First-principles data

At the r2SCAN+rVV10 level, Sr5Se7 in No. 2 shows a mean Bader basin volume V_Bader of Sr of 20.2 Å³ and a mean Bader basin volume V_Bader of Se of 39.4 Å³.

According to r2SCAN+U+rVV10 shifted to the HSE06 gap, RbScVBr6 in P-31c has an ordinary index n_o at 589 nm (E ⊥ c) of 1.86 and a refractive index for 589 nm light polarised parallel to the c-axis of 1.81.

At the DFT-r2SCAN level, RbK3Mg2Ge2 in No. 6 shows a density of states effective mass for electrons of 0.13 m0, a conduction band effective density of states N_c at room temperature of 1.2e+18 cm^-3, an energy separation to the next conduction band of 0.34 eV, a hole effective mass m_p* of 1.4 m0, a hole DOS effective mass of 1.8 m0 and a hole effective density of states (Nv) at room temperature of 6.1e+19 cm^-3.

At the DFT-r2SCAN level, CaAuZn2Ga in No. 44 shows an average net Bader charge per Ca atom of 1.44 e, an average net Bader charge per Au atom of -1.25 e, an average net Bader charge per Zn atom of -0.11 e and an average net Bader charge per Ga atom of 0.03 e.